DFT results

Crystal & Space group & System & Theory & Remark & Result \\
\hline
Ni8PdAu3 & P-6m2 & - & r²SCAN & - & calculated band gap E_g 0.0 eV \\
Sn4GaS8 & F-43m & - & HSE06 & - & compression modulus 47 GPa \\
PdAu2Sn4 & R-3m & - & SevenNet-l3i5 (machine-learned potential) & without LO-TO splitting & top zone-centre optical mode 134 1/cm \\
BaCu2O2 & I41/amd & +2% biaxial strain in the (001) plane & TPSS & - & calculated band gap E_g 1.2 eV \\
MnCo2Pb & Fm-3m & - & GGA-PBEsol & - & ΔH_f 0.2 eV/atom \\
BaZrPb2O6 & P4mm & - & optPBE-vdW & doubtful & hole conductivity effective mass (directional harmonic mean) 1.923 m_0 \\
Fe4IrMnSi2 & P-4m2 & - & GGA-PBEsol & - & DOS within ~0.2 eV of E_F 0.959 states/eV per atom; near-E_F spin polarization 37.87 %; maximum site-projected spin moment 2.452 Bohr magnetons; μ_orb of the most magnetic element 0.037 Bohr magnetons \\
Ru3RhCo6 & P3m1 & +4.5% uniaxial strain along [1-100], other dimensions held & r²SCAN & doubtful & energy relative to the unstrained structure 27.49 meV per atom; stress along the uniaxial loading direction (positive for tension) 15.22 GPa \\
Pt5Cu3 & Cmmm & - & EAM (force field) & - & Voigt–Reuss–Hill shear modulus 62.58 GPa; Young's modulus E in the Hill approximation 171.9 GPa; Poisson's ratio (Voigt–Reuss–Hill average) 0.373; longitudinal sound speed in the polycrystalline material 4.134 km s⁻¹; speed of sound (shear waves, polycrystal) 1.860 km s⁻¹; Debye characteristic temperature from elastic data 263.1 K \\
CuBiSb & I4mm & - & r²SCAN+D3(BJ) & doubtful & DOS within ~0.2 eV of E_F 0.393 states/eV per atom; Fermi velocity averaged over the Fermi surface 10.81 10⁵ m/s \\
ordered Hf0.6Ti0.4Se1.8Te0.2 & P3m1 & at 3 GPa & rev-vdW-DF2 & - & a 3.620 Å; unit-cell parameter c 29.61 Å; mass per unit volume 7.261 g/cc; mean distance to the closest neighbouring atom 2.619 Å; minimum distance from Ti to its nearest neighbors 2.527 Å; longest center-to-vertex distance in the Ti coordination polyhedron 2.771 Å \\
Ca4SnTe5 & I4/mmm & at 6 GPa & r²SCAN & - & V/N 29 Å3/atom \\
t-zirconium(IV) oxide & - & +0.75% shear strain between [001] and [110] & GGA-PBEsol & - & energy relative to the unstrained structure 0.060 meV per atom; shearing stress (τ) 0.254 GPa \\
Ru4Co2PtNi & Amm2 & - & GGA-PBEsol & - & magnetization M 0.4 μB per atom \\
Mg2RuGa & P63/mmc & - & PET-OMAD-S (machine-learned potential) & without LO-TO splitting & top zone-centre optical mode 307 1/cm \\
Ba4NiAu & C2/m & - & GGA-PBEsol & - & compression modulus 13 GPa \\
Fe2PtPdNi4 & P4/mmm & - & mBEEF & - & magnetization M 1.3 μB per atom \\
C11H7N & P21 & +2.25% biaxial strain in the (001) plane & r²SCAN+D3(BJ) & - & CBM effective mass 3.32 m_0 \\
Mn3Co2IrSi6 & C2/m & - & r²SCAN & - & DOS within ~0.4 eV of E_F 0.293 states/eV per atom; Voigt–Reuss–Hill shear modulus 102.0 GPa; Young's modulus E in the Hill approximation 270.0 GPa; Poisson's ratio (Voigt–Reuss–Hill average) 0.324; longitudinal sound speed in the polycrystalline material 6.918 km s⁻¹; speed of sound (shear waves, polycrystal) 3.531 km s⁻¹ \\
K2Ag & P6/mmm & - & GGA-PBEsol & - & ΔH_f 0.3 eV/atom \\
Fe4ZnGaN2 & P-6m2 & - & r²SCAN & - & mass per unit volume 7.476 g/cc; mean distance to the closest neighbouring atom 2.105 Å; a 2.797 Å; unit-cell parameter c 12.67 Å; mean distance between the iron site and the 3 closest atoms 1.953 Å \\
ordered MoS0.5Te0.75Se0.75 & Pm & - & r²SCAN+rVV10 & - & a 5.811 Å; b-axis lattice constant 3.357 Å; unit-cell parameter c 13.37 Å; mass per unit volume 6.798 g/cc; mean distance to the closest neighbouring atom 2.518 Å; cell angle beta (conventional cell) 90.60 degrees \\
Hf2Mn4Al3 & P-3m1 & spins alternating (11-20) planes & GGA-PBEsol & - & V/N 14 Å3/atom \\
In2AlP2As & Cm & - & GGA-PBEsol & without LO-TO splitting & top zone-centre optical mode 413 1/cm \\